First-principles data

We ran r²SCAN+D3(BJ) on HBr (P6<sub>3</sub>/mmc) and found that its energy relative to the Cmc21 phase is 446.8 meV atom⁻¹. We ran RPA@r²SCAN on MoP<sub>2</sub> (C2/m) and found that its energy relative to the Cmc21 phase is 46.23 meV atom⁻¹. When SiSe (P63mc) is calculated with vdW-DF, the energy relative to the Cmc21 phase is 461.9 meV atom⁻¹. When SiP (P63mc) is calculated with r²SCAN+rVV10 (remark: doubtful: it includes the strain energy of another functional's geometry), the energy relative to the Cmc21 phase is 234.3 meV atom⁻¹.